Task: estimate the PBEsol + harmonic transition-state theory on rescaled r2SCAN geometries and vibrations result for P diffusing interstitially in Mo3Si (Pm-3n) (under 1 bar of P2, as if the solution stayed dilute and no compound formed) (remark: not checked against measurements).
Answer: log₁₀[Φ/(atoms m⁻¹ s⁻¹)] at 100 °C -39.8, log₁₀[Φ/(atoms m⁻¹ s⁻¹)] at 400 °C -14.3 and log₁₀[Φ/(atoms m⁻¹ s⁻¹)] at 800 °C -2.5

Task: estimate the RPBE + harmonic transition-state theory on rescaled r2SCAN geometries and vibrations result for Cl diffusing interstitially in NbB2 (P6/mmm) (in the fastest direction, along [001], under 1 bar of Cl2, as if the solution stayed dilute and no compound formed) (remark: not checked against measurements; the real crystal is probably full of vacancies, unlike this ideal one; the small cell strains the interstitial, raising its energy; the small cell strains the saddle, raising its energy).
Answer: log₁₀[Φ/(atoms m⁻¹ s⁻¹)] at 100 °C -145.4, log₁₀[Φ/(atoms m⁻¹ s⁻¹)] at 400 °C -72.8 and log₁₀[Φ/(atoms m⁻¹ s⁻¹)] at 800 °C -39.1

Task: estimate the r2SCAN + harmonic transition-state theory result for P diffusing interstitially in TiSi2 (Fddd) (at rest P takes a site of Si and pushes that atom out, with a the shortest axis and c the longest, in the fastest direction, along [100], under 1 bar each of PH3 and H2, as if the solution stayed dilute and no compound formed) (remark: not checked against measurements; the lowest interstitial has a host atom off its site, which may take a high barrier to reach; in the undisturbed crystal it would dissolve less, bind to vacancies more strongly and perhaps move faster; one saddle of the network is mostly a move of host atoms, with an assumed prefactor; an unconverged hop may be higher).
Answer: log₁₀[Φ/(atoms m⁻¹ s⁻¹)] at 100 °C -9.8

Task: estimate the RPBE + harmonic transition-state theory on rescaled r2SCAN geometries and vibrations result for H diffusing interstitially in NiSi2 (Fm-3m) (no tunneling, under 1 bar of H2, as if the solution stayed dilute and no compound formed) (remark: not checked against measurements; reaching this path from the most stable site may cost more).
Answer: log₁₀[Φ/(atoms m⁻¹ s⁻¹)] at 100 °C -4.2, log₁₀[Φ/(atoms m⁻¹ s⁻¹)] at 400 °C 6.2 and log₁₀[Φ/(atoms m⁻¹ s⁻¹)] at 800 °C 11.1

Q: What does RPBE + harmonic transition-state theory on rescaled r2SCAN geometries and vibrations give for O diffusing interstitially in ZrB2 (P6/mmm) (in the fastest direction, within the (001) plane, under 1 bar each of H2O and H2, as if the solution stayed dilute and no compound formed) (remark: not checked against measurements)?
A: The log₁₀[Φ/(atoms m⁻¹ s⁻¹)] at 100 °C is -47.7, the log₁₀[Φ/(atoms m⁻¹ s⁻¹)] at 400 °C is -17.6 and the log₁₀[Φ/(atoms m⁻¹ s⁻¹)] at 800 °C is -3.4.

Q: What does RPBE + harmonic transition-state theory on rescaled r2SCAN geometries and vibrations give for C migration by the interstitial mechanism in Ti2AlN (P63/mmc) (at rest C takes a site of N and pushes that atom out, in the fastest direction, within the (001) plane, under 1 bar each of CH4 and H2, as if the solution stayed dilute and no compound formed) (remark: not checked against measurements; the lowest interstitial has a host atom off its site, which may take a high barrier to reach; in the undisturbed crystal it would dissolve less, bind to vacancies more strongly and perhaps move faster; reaching this path from the most stable site may cost more)?
A: The log₁₀[Φ/(atoms m⁻¹ s⁻¹)] at 100 °C is -17.7 and the log₁₀[Φ/(atoms m⁻¹ s⁻¹)] at 400 °C is 2.4.